Simulation summary

At the DD-PBE0 on HSE06 geometries level, a chromium substitutional on gallium in GaP (charge -2, spin 5/2, about Td symmetry, nucleus: P with 4 Ga at 2.35 to 2.36 Å, 9.74 Å from the atom with the most spin, mean of 12 alike) (remark: the isotropic part lacks core polarization) shows an isotropic ³¹P hyperfine coupling a of 1.98 MHz and an axial ³¹P hyperfine coupling b (A∥ = a + 2b) of 0.10 MHz.